First-principles data

Task: estimate the RPBE result for orthorhombic ZrRu3Al2 (Cmmm).
Answer: ΔE_N (RPBE) -0.71 eV

Q: What does RPBE give for the (100) surface of Fe9Ga (P4/m)?
A: The ΔE_N (RPBE) is -0.92 eV.

Task: estimate the RPBE result for cubic Laves phase LaAl2 (Fd-3m).
Answer: ΔE_N (RPBE) -1.16 eV

Task: estimate the RPBE result for the (010) surface plane of orthorhombic Al2BiSb (Pmc21).
Answer: ΔE_N (RPBE) 0.96 eV